Computed values

compound, space group, system, functional, remark, result
cinnabar-type mercuric selenide, -, in the HgS lattice, r2SCAN+D3(BJ), -, mean nearest-neighbour (NN) spacing 2.538 Å; avg. NN distance at the Se site (2 neighbors) 2.538 Å
Rh5Hf, Cmmm, "+1% equibiaxial strain in (001), other strain components zero", DFT-r2SCAN, -, mean nearest-neighbour (NN) spacing 2.718 Å; shortest Hf–neighbor distance in the first coordination shell 2.749 Å; maximum first-shell bond length around hafnium 2.809 Å
Fe4Si3Ge3, C222, "+1.5% uniaxial strain along [001], other dimensions held", DFT-r2SCAN, -, mean nearest-neighbour (NN) spacing 2.266 Å; shortest Fe–neighbor distance in the first coordination shell 2.243 Å; maximum first-shell bond length around iron 2.929 Å
MnAl12, Im-3, "+1.5% biaxial strain in the (001) plane, other dimensions held", DFT-r2SCAN, -, mean nearest-neighbour (NN) spacing 2.662 Å; shortest Mn–neighbor distance in the first coordination shell 2.653 Å; maximum first-shell bond length around manganese 2.669 Å
SnGeSSe, P2_1/m, "+2% equibiaxial strain in (001), other strain components zero", r2SCAN+rVV10, -, mean nearest-neighbour (NN) spacing 2.528 Å; shortest Ge–neighbor distance in the first coordination shell 2.424 Å; maximum first-shell bond length around germanium 2.607 Å
HfTi3Pb2, P-3m1, on the lattice of HfTi3Sn2, DFT-r2SCAN, -, mean nearest-neighbour (NN) spacing 2.795 Å; avg. NN distance at the Pb site (11 neighbors) 2.984 Å
Bi2AuCuTe6, Cm, "+2.4% [001] uniaxial strain, lateral dimensions fixed", DFT-HSE06, -, mean nearest-neighbour (NN) spacing 2.764 Å; shortest Cu–neighbor distance in the first coordination shell 2.632 Å; maximum first-shell bond length around copper 2.650 Å
CdPb2SSe2, I4mm, "+1.6% equibiaxial strain in (001), other strain components zero", DFT-r2SCAN, -, mean nearest-neighbour (NN) spacing 2.780 Å; shortest Pb–neighbor distance in the first coordination shell 2.865 Å; maximum first-shell bond length around lead 3.292 Å
CuCoRuTi3, I4/mmm, "+1.5% equibiaxial strain in (001), other strain components zero", DFT-r2SCAN, -, mean nearest-neighbour (NN) spacing 2.649 Å; shortest Cu–neighbor distance in the first coordination shell 2.679 Å; maximum first-shell bond length around copper 3.086 Å
CoMnSb3, Cmmm, in the MnCoBi3 lattice, rev-vdW-DF2, -, mean nearest-neighbour (NN) spacing 2.636 Å; mean first-shell distance at the Sb site 2.663 Å
Ga2As2Se3Te3, P2/m, in the Ga2Sb2Se3Te3 lattice, r2SCAN+D3(BJ), -, mean nearest-neighbour (NN) spacing 2.673 Å; avg. NN distance at the As site (6 neighbors) 2.802 Å
VWS4, Cm, in the WMoS4 lattice, r2SCAN+D3(BJ), -, mean nearest-neighbour (NN) spacing 2.359 Å; avg. NN distance at the V site (6 neighbors) 2.355 Å
ZnCd2Mg2S5, R3m, in the Mg2Cd2ZnSe5 lattice, DFT-r2SCAN, -, mean nearest-neighbour (NN) spacing 2.741 Å; avg. NN distance at the S site (6 neighbors) 2.767 Å
Hg3Zn3S4Te2, P3m1, in the Cd3Hg3S4Te2 lattice, DFT-r2SCAN, -, mean nearest-neighbour (NN) spacing 2.583 Å; avg. NN distance at the Zn site (4 neighbors) 2.595 Å
Zn2CaO3, Immm, in the SrZn2O3 lattice, DFT-HSE06, -, mean nearest-neighbour (NN) spacing 2.111 Å; avg. NN distance at the Ca site (8 neighbors) 2.654 Å
CuPt5P, P4/mmm, "+2.4% [100] uniaxial strain, lateral dimensions fixed", DFT-r2SCAN, -, mean nearest-neighbour (NN) spacing 2.536 Å; shortest Cu–neighbor distance in the first coordination shell 2.772 Å; maximum first-shell bond length around copper 2.821 Å
double perovskite strontium aluminum tantalate, -, "+1.5% equibiaxial strain in (110), other strain components zero", DFT-r2SCAN, -, mean nearest-neighbour (NN) spacing 2.107 Å; shortest Al–neighbor distance in the first coordination shell 1.931 Å; maximum first-shell bond length around aluminum 1.953 Å
Nb3SnPb2O9, Cmmm, "+1.12% shear, axes [100] and [001]", DFT-r2SCAN, -, mean nearest-neighbour (NN) spacing 2.189 Å; shortest Sn–neighbor distance in the first coordination shell 2.845 Å; maximum first-shell bond length around tin 2.878 Å
Mo2Ti, P6_3/mmc, in the TiCr2 lattice, DFT-r2SCAN, -, mean nearest-neighbour (NN) spacing 2.509 Å; mean first-shell distance at the Mo site 2.594 Å
Ni2Ir3, I4/mmm, in the Ir3Rh2 lattice, DFT-r2SCAN, -, mean nearest-neighbour (NN) spacing 2.691 Å; avg. NN distance at the Ni site (12 neighbors) 2.708 Å
PbHg2STe2, Imm2, on the lattice of PbCd2STe2, DFT-r2SCAN, -, mean nearest-neighbour (NN) spacing 2.765 Å; avg. NN distance at the Hg site (4 neighbors) 2.784 Å
CrTe2 (chromium ditelluride), Pnnm, "+1% equibiaxial strain in (001), other strain components zero", DFT-PBEsol, not the ground state, mean nearest-neighbour (NN) spacing 2.651 Å; shortest Cr–neighbor distance in the first coordination shell 2.651 Å; maximum first-shell bond length around chromium 2.651 Å
wolframite-type manganese(II) molybdate, P2/c, in the MgMoO4 lattice, DFT-r2SCAN, -, mean nearest-neighbour (NN) spacing 1.865 Å; avg. NN distance at the Mn site (6 neighbors) 2.094 Å
NiO (nickel monoxide), -, "2D form, in the SnO lattice", DFT-PBEsol, doubtful, mean nearest-neighbour (NN) spacing 1.906 Å; thickness between the outermost atoms 0.475 Å; avg. NN distance at the Ni site (4 neighbors) 1.906 Å
Sn2SeTe, -, "sheet, -1.2% biaxial strain in its plane", DFT-HSE06, -, mean nearest-neighbour (NN) spacing 2.815 Å; thickness between the outermost atoms 9.293 Å; shortest Se–neighbor distance in the first coordination shell 2.736 Å; maximum first-shell bond length around selenium 2.838 Å
PbCN2 (lead carbodiimide), P6_3/mmc, in the SnCN2 lattice, DFT-r2SCAN, -, mean nearest-neighbour (NN) spacing 1.567 Å; avg. NN distance at the Pb site (6 neighbors) 2.584 Å
Ba4AsTe3, Pm-3m, on the lattice of Ba4AsSe3, DFT-r2SCAN, -, mean nearest-neighbour (NN) spacing 3.326 Å; avg. NN distance at the Te site (6 neighbors) 3.326 Å
In2S3, R-3c, +5.4% shear strain between [11-20] and [1-100], DFT-HSE06, -, mean nearest-neighbour (NN) spacing 2.540 Å; shortest S–neighbor distance in the first coordination shell 2.525 Å; maximum first-shell bond length around sulfur 2.766 Å
BiAuCs2, Cmcm, "+3% equibiaxial strain in (001), other strain components zero", DFT-HSE06, -, mean nearest-neighbour (NN) spacing 3.266 Å; shortest Bi–neighbor distance in the first coordination shell 2.757 Å; maximum first-shell bond length around bismuth 2.757 Å
SrTiF6 (strontium fluorotitanate), R-3m, in the SrCrF6 lattice, DFT-PBEsol, -, mean nearest-neighbour (NN) spacing 1.955 Å; avg. NN distance at the Ti site (6 neighbors) 1.859 Å
Zn3Hg4Se2Te5, R3m, "+4.5% shear, axes [1-100] and [0001]", DFT-r2SCAN, -, mean nearest-neighbour (NN) spacing 2.656 Å; shortest Hg–neighbor distance in the first coordination shell 2.652 Å; maximum first-shell bond length around mercury 2.835 Å
SnSi4C7, Amm2, on the lattice of GeSi4C7, r2SCAN+rVV10, -, mean nearest-neighbour (NN) spacing 1.599 Å; avg. NN distance at the Sn site (3 neighbors) 1.883 Å